[ωB97M-V//ωB97X-D3(BJ)] the gas-phase dissociative electron attachment e⁻ + InMe(OEt) → In(OEt)⁻ + CH3 (remark: not checked against measurements): thermochemical threshold at 0 K = 0.51 eV
[PBE0-D3(BJ)//ωB97X-D3(BJ)] the gas-phase dissociative electron attachment e⁻ + IMe → C5H7N2 (SMILES [CH2]n1[c-][n+](C)cc1) + H⁻, parent molecule: 1,3-dimethylimidazol-2-ylidene (remark: not checked against measurements): thermochemical threshold at 0 K = 3.31 eV
[ωB97M-V//ωB97X-D3(BJ)] the gas-phase dissociative ionization e⁻ + CFCl → CCl⁺ + F + 2 e⁻: thermochemical threshold at 0 K = 13.81 eV
[r2SCAN-D4//ωB97X-D3(BJ)] gas-phase dissociative ionization e⁻ + SiHMe(OEt)2 → SiH(OEt)2⁺ + CH3 + 2 e⁻ (remark: not checked against measurements): thermochemical threshold at 0 K = 10.00 eV
[ωB97M-V//ωB97X-D3(BJ)] gas-phase dissociative electron attachment e⁻ + RuCpCl(CO) → RuCp(CO) + Cl⁻ (remark: not checked against measurements): thermochemical threshold at 0 K = 0.46 eV
[PBE0-D3(BJ)//ωB97X-D3(BJ)] electron-induced loss of a singly charged chlorine cation from gas-phase AsClBr leaving neutral AsBr and 2 free electrons (remark: not checked against measurements): thermochemical threshold at 0 K = 16.15 eV
[r2SCAN-D4//ωB97X-D3(BJ)] gas-phase dissociative ionization e⁻ + PhNO2 → Ph⁺ + NO2 + 2 e⁻, parent molecule: nitrobenzene: thermochemical threshold at 0 K = 11.09 eV
[PBE0-D3(BJ)//ωB97X-D3(BJ)] the gas-phase dissociative electron attachment e⁻ + Te(OH)(OiPr) → Te(OH) + OiPr⁻ (remark: not checked against measurements): thermochemical threshold at 0 K = 0.69 eV
[PBE0-D3(BJ)//ωB97X-D3(BJ)] gas-phase dissociative ionization e⁻ + Ir(thd)(CO) → Ir(thd)⁺ + CO + 2 e⁻, thd: 2,2,6,6-tetramethyl-3,5-heptanedionato (remark: not checked against measurements): thermochemical threshold at 0 K = 9.86 eV
[ωB97M-V//ωB97X-D3(BJ)] gas-phase dissociative ionization e⁻ + InMeF(dmp) → InF(dmp)⁺ + CH3 + 2 e⁻, dmp: 3-dimethylaminopropyl (remark: not checked against measurements): thermochemical threshold at 0 K = 8.77 eV
[PBE0-D3(BJ)//ωB97X-D3(BJ)] gas-phase electron-impact dissociative ionization RhF2(NH2) + e⁻ → NH2⁺ + RhF2 + 2e⁻ (remark: not checked against measurements; a ground state's spin is unsure): thermochemical threshold at 0 K = 12.98 eV
[ωB97M-V//ωB97X-D3(BJ)] gas-phase dissociative ionization e⁻ + IrCp(C2H4) → Ir(C2H4)⁺ + Cp + 2 e⁻ (remark: not checked against measurements): thermochemical threshold at 0 K = 11.29 eV
[B2GP-PLYP-D3(BJ)//ωB97X-D3(BJ)] gas-phase dissociative ionization e⁻ + Al(MeCp)Me2 → AlMe2⁺ + MeCp + 2 e⁻ (remark: not checked against measurements): thermochemical threshold at 0 K = 9.44 eV
[PBE0-D3(BJ)//ωB97X-D3(BJ)] the gas-phase dissociative electron attachment e⁻ + HfHCl → HfH⁻ + Cl (remark: not checked against measurements): thermochemical threshold at 0 K = 4.80 eV
[ωB97M-V//ωB97X-D3(BJ)] dissociative attachment process e + ZnH(CF3) → H + Zn(CF3)⁻ in the gas phase (remark: not checked against measurements): thermochemical threshold at 0 K = 1.59 eV
[B2GP-PLYP-D3(BJ)//ωB97X-D3(BJ)] gas-phase dissociative electron attachment e⁻ + ZnEtCl → ZnEt⁻ + Cl (remark: not checked against measurements): thermochemical threshold at 0 K = 3.85 eV
[PBE0-D3(BJ)//ωB97X-D3(BJ)] electron-induced loss of a singly charged hydrogen cation from gas-phase IrH2F leaving neutral IrHF and 2 free electrons (remark: not checked against measurements; a ground state's spin is unsure): thermochemical threshold at 0 K = 16.72 eV
[B2GP-PLYP-D3(BJ)//ωB97X-D3(BJ)] the gas-phase dissociative ionization e⁻ + SiMe3(CH2tBu) → SiMe3⁺ + CH2tBu + 2 e⁻ (remark: not checked against measurements): thermochemical threshold at 0 K = 9.85 eV
[B2GP-PLYP-D3(BJ)//ωB97X-D3(BJ)] loss of H⁻ from SbHCl2 on gas-phase electron attachment to leave neutral SbCl2 (remark: not checked against measurements): thermochemical threshold at 0 K = 2.00 eV
[PBE0-D3(BJ)//ωB97X-D3(BJ)] gas-phase ion-pair formation e⁻ + Sn(NMe2)2 → Sn(NMe2)⁺ + NMe2⁻ + e⁻ (remark: not checked against measurements): thermochemical threshold at 0 K = 8.36 eV
[ωB97M-V//ωB97X-D3(BJ)] Te⁺ + OH + 2e⁻ product channel in the electron ionization of gas-phase Te(OH) (remark: not checked against measurements): thermochemical threshold at 0 K = 11.60 eV
[ωB97M-V//ωB97X-D3(BJ)] electron-induced loss of a singly charged chlorine cation from gas-phase TiCl3(O2CH) leaving neutral TiCl2(O2CH) and 2 free electrons (remark: not checked against measurements): thermochemical threshold at 0 K = 16.00 eV
[ωB97M-V//ωB97X-D3(BJ)] the gas-phase dissociative ionization e⁻ + CrOBr → CrBr⁺ + O + 2 e⁻ (remark: not checked against measurements; unsure, as CCSD(T) disagrees): thermochemical threshold at 0 K = 12.74 eV
[PBE0-D3(BJ)//ωB97X-D3(BJ)] gas-phase dissociative electron attachment e⁻ + ZnCl(NMe2) → ZnCl + NMe2⁻ (remark: not checked against measurements): thermochemical threshold at 0 K = 2.27 eV